[DFT-HSE06] AlLu3C (Pm-3m, cubic), in the unit cell of Y3AlC: D(E) averaged from about 0.2 eV below to about 0.2 eV above E_F = 0.095 states/eV per atom
[DFT-r2SCAN] NiNb5 (Cmmm, orthorhombic), -1% equibiaxial strain in (001) (remark: without LO-TO splitting): highest optical phonon frequency at Γ = 250 1/cm
[DFT-HSE06] MnGeN2 (manganese germanium nitride) (P63/mmc, hexagonal), in the unit cell of CoGeN2: net magnetic moment μ = 0.75 Bohr magnetons per atom
[DFT-PBEsol] Ga2Ge (C2/m, monoclinic) (remark: doubtful: the cells may differ in a second way, such as a distortion that only some of them made, so their differences needn't come from the stated change): average distance from the Ge site to its 12 nearest neighbors = 2.966 Å
[DFT-r2SCAN] AgVSi2 (P4/mmm, tetragonal) (remark: doubtful): average Fermi velocity = 3.486 10⁵ m/s
[DFT-r2SCAN] MgCN2 (magnesium cyanamide) (R-3m, rhombohedral): calculated minimum direct energy gap = 5.197 eV
[PET-OMat-S (machine-learned potential)] Ti3NbSb2P2 (P3m1, trigonal) (remark: without LO-TO splitting): highest optical phonon frequency at Γ = 407 1/cm
[PET-OMat-S (machine-learned potential)] AlMg2NaS4 (I-42m, tetragonal): lowest Γ-point phonon frequency excluding acoustic modes (imaginary reported as negative) = 106.4 1/cm